DFT results

non-crystalline In–Ga–Zn oxide with [In]:[Ga]:[Zn] = 3:1:2, Ga atom (bonded to 4 O; 3.60 Å from the defect) at interstitial H (charge -1; as H on metal; nearest metals Zn at 1.8 Å, In at 1.9 Å, In at 2.8 Å, Zn at 3.1 Å and Ga at 3.3 Å) by r2SCAN (remark: such values missed their lab check; a learned potential made the glass; usually not the lowest form at this charge; the sign means little, as η is near 1) → gallium-71 quadrupolar coupling C_Q 14.6 MHz, asymmetry parameter η of the electric field gradient tensor 0.94
low-density amorphous structure of InGaZnO$_4$ at 4.75 grams per cubic centimetre, Ga atom (bonded to 4 O; 3.93 Å from the defect) at an O vacancy holding one H (charge -1; as H on metal; the missing O was bonded to 1 Ga and 2 Zn; nearest metals Ga at 1.8 Å, Zn at 2.3 Å, Zn at 2.7 Å, In at 3.1 Å and Ga at 3.8 Å) by HSE06 on r2SCAN geometries (remark: such values missed their lab check; a learned potential made the glass; metals trap two of the electrons, and in HSE06 such forms are almost never as stable as charge +1) → gallium-71 quadrupolar coupling C_Q -9.4 MHz
amorphous In-Ga-Zn oxide (In:Ga:Zn = 5:1:3), Ga atom (bonded to 4 O; 3.51 Å from the defect) at interstitial H (charge -1; as H on metal; nearest metals Zn at 1.7 Å, Ga at 1.7 Å, Zn at 2.8 Å, Zn at 2.9 Å and Ga at 3.1 Å) by r2SCAN (remark: such values missed their lab check; a learned potential made the glass; usually not the lowest form at this charge; includes a lasting rearrangement of the glass) → gallium-71 quadrupolar coupling C_Q -11.6 MHz, asymmetry parameter η of the electric field gradient tensor 0.15
amorphous form of Ga$_2$O$_3$, Ga atom (bonded to 5 O; 2.85 Å from the defect) at interstitial H (charge +1; as a hydroxyl; nearest metals Ga at 2.2 Å, Ga at 2.3 Å, Ga at 2.6 Å, Ga at 2.9 Å and Ga at 2.9 Å) by HSE06 on r2SCAN geometries (remark: such values missed their lab check; a learned potential made the glass; includes a lasting rearrangement of the glass) → gallium-71 quadrupolar coupling C_Q -7.2 MHz